Simulation summary

Task: estimate the rev-vdW-DF2 result for the transition state for H diffusion into Ir(100) (1.7 × 10¹⁴ H atoms/cm², between the preferred subsurface site in the top 2.15 Å and the preferred site 2.15–4.3 Å deep) (remark: the real surface reconstructs, unlike this one).
Answer: z(H) − z(top atoms of clean surface) -2.48 Å, d_min(H–Ir) 1.69 Å and q_Bader(H) -0.10 e

Q: What does rev-vdW-DF2 give for the transition state for H diffusion into W(110) (H coverage 1.8 atoms/nm², between the most stable surface site and the most stable subsurface site up to 2.15 Å deep)?
A: The z(H) − z(top atoms of clean surface) is -0.80 Å, the d_min(H–W) is 1.78 Å and the q_Bader(H) is -0.47 e.

Task: estimate the rev-vdW-DF2 result for atomic hydrogen on Ru(0001) (least strongly bound atom of the H adlayer (15.7 nm⁻², 9 per cell), lowest-energy site, other adatoms remaining on the surface).
Answer: z(H) − z(top atoms of clean surface) 1.10 Å, d_min(H–Ru) 1.89 Å, distance from H to its nearest H neighbor in the adlayer 2.71 Å and q_Bader(H) -0.21 e

Task: estimate the rev-vdW-DF2 result for the transition state for H diffusion into Rh(111) (H coverage 1.8 atoms/nm², between the most stable surface site and the most stable subsurface site up to 2.15 Å deep).
Answer: z(H) − z(top atoms of clean surface) -0.30 Å, d_min(H–Rh) 1.72 Å and q_Bader(H) -0.11 e

Q: What does rev-vdW-DF2 give for atomic H on the Si-terminated MnP-type RhSi(011) surface (axes b < a < c, 1.3 H atoms/nm², most stable site)?
A: The z(H) − z(top atoms of clean surface) is 0.53 Å, the d_min(H–Rh) is 1.74 Å and the q_Bader(H) is -0.12 e.

Q: What does rev-vdW-DF2 give for the transition state for diffusion of H into the Mo(110) surface (the most weakly bound atom of an adsorbed layer of 14.3 H atoms/nm² (8 per cell), with the others left on the surface, between its most stable site on the surface and that up to 2.15 Å deep) (remark: the saddle leads to a state with another adatom moved)?
A: The z(H) − z(top atoms of clean surface) is -0.21 Å, the d_min(H–Mo) is 1.81 Å, the distance from H to its nearest H neighbor in the adlayer is 2.40 Å and the q_Bader(H) is -0.49 e.

Task: estimate the rev-vdW-DF2 result for the transition state for diffusion of H into the Si-terminated CoSi2(111) surface (2.0 H atoms/nm², between its most stable site on the surface and that up to 2.58 Å deep).
Answer: z(H) − z(top atoms of clean surface) -0.92 Å, d_min(H–Co) 1.61 Å, d_min(H–Si) 1.68 Å and q_Bader(H) -0.52 e

Task: estimate the rev-vdW-DF2 result for subsurface H interstitial at the Al-terminated RuAl(100) surface (least tightly bound of 7 adsorbed H per cell (9.8 per nm²), incorporated at its most favorable site up to 2.15 Å into the slab, with the others kept on the surface).
Answer: z(H) − z(top atoms of clean surface) -1.92 Å, d_min(H–Ru) 1.69 Å, d_min(H–Al) 1.84 Å, distance from H to its nearest H neighbor in the adlayer 2.90 Å and q_Bader(H) -0.51 e

Q: What does rev-vdW-DF2 give for subsurface interstitial H under the Si-terminated PtSi(011) surface (axes b < a < c, 1.3 H atoms/nm², most stable site up to 2.37 Å deep) (remark: a host atom moved far off its site)?
A: The z(H) − z(top atoms of clean surface) is -2.45 Å, the d_min(H–Pt) is 1.78 Å, the d_min(H–Si) is 2.20 Å and the q_Bader(H) is -0.03 e.

Task: estimate the rev-vdW-DF2 result for the transition state for diffusion of H into the Si-terminated C54-TiSi2(111) surface (axes a < b < c, 1.5 H atoms/nm², between its most stable site on the surface and that up to 2.15 Å deep) (remark: the clean surface is partly reconstructed).
Answer: z(H) − z(top atoms of clean surface) -1.19 Å, d_min(H–Si) 1.71 Å, d_min(H–Ti) 1.81 Å and q_Bader(H) -0.63 e

Q: What does rev-vdW-DF2 give for interstitial H in the Al(111) subsurface (2.0 H/nm², most stable site at depth ≤ 2.15 Å)?
A: The z(H) − z(top atoms of clean surface) is -1.63 Å, the d_min(H–Al) is 1.89 Å and the q_Bader(H) is -1.04 e.

Q: What does rev-vdW-DF2 give for subsurface interstitial H under the Al-terminated γ-TiAl(110) surface (indices of the four-atom cell, 1.5 H atoms/nm², most stable site up to 2.15 Å deep)?
A: The z(H) − z(top atoms of clean surface) is -2.76 Å, the d_min(H–Ti) is 1.98 Å, the d_min(H–Al) is 2.04 Å and the q_Bader(H) is -0.89 e.

Q: What does rev-vdW-DF2 give for H at a subsurface interstitial site of the Ni/Si-terminated NiSi(111) surface (axes b < a < c, the most weakly bound atom of an adsorbed layer of 10.4 H atoms/nm² (8 per cell), with the others left on the surface, most stable site 2.15 to 4.3 Å deep)?
A: The z(H) − z(top atoms of clean surface) is -3.79 Å, the d_min(H–Ni) is 1.65 Å, the d_min(H–Si) is 2.00 Å, the distance from H to its nearest H neighbor in the adlayer is 5.33 Å and the q_Bader(H) is -0.22 e.